an interstitial N2 molecule in amorphous InGaZnO4 of low density (5.53 g/cm³), at a site beside a void where it rests at charge 0 as an N2 molecule, with N bonded to no metal, and N bonded to no metal, Fermi level at the conduction band minimum, against N2 gas
functional: r²SCAN
remark: a learned potential made the glass; not checked against measurements; without dispersion; one site in one model
E_f (q = 0): -0.11 eV